DFT results

| crystal | space group | case | theory | surface formation energy [J m-2] |
|---|---|---|---|---|
| ordered SrZnGe$_{0.5}$Sn$_{0.5}$ | P$\bar{6}$m2 | (11$\bar{2}$0) facet, 4.5 Å thick layer | DFT-PBEsol | 0.8 |
| yttrium telluride (YTe$_2$) | P4/nmm | (100) facet, 15.3 Å thick layer | DFT-r2SCAN | 0.4 |
| CaNbIr$_2$Al intermetallic | I$\bar{4}$m2 | (100) facet, 6.2 Å thick layer | DFT-r2SCAN | 1.7 |
| CsCl-type CaPd | - | (110) facet, 14.7 Å thick layer | r²SCAN+D3(BJ)-ATM | 0.9 |